Calculated properties

bcc W(110) with a single Ti adatom per supercell, 114 Å² surface cell; r2SCAN meta-GGA (remark: not checked against measurements; a lower electronic state was found but not used); share of surface-reflected electrons that conserve k∥ 0.60; share of reflected electrons that change band 0.25
fcc Cu(100) with one adsorbed Cu atom per cell, 102 Å² surface cell; r2SCAN meta-GGA (remark: not checked against measurements); share of surface-reflected electrons that conserve k∥ 0.80; share of reflected electrons that change band 0.00
hexagonal close-packed Ru(10-10) with one F adsorbate per cell, cut with its top layer 0.78 Å above the next, 92 Å² surface cell; r2SCAN meta-GGA (remark: not checked against measurements); share of surface-reflected electrons that conserve k∥ 0.80; share of reflected electrons that change band 0.53
fcc Rh(111) with one adsorbed C atom per cell, 100 Å² surface cell; r2SCAN meta-GGA (remark: not checked against measurements); share of surface-reflected electrons that conserve k∥ 0.65; share of reflected electrons that change band 0.38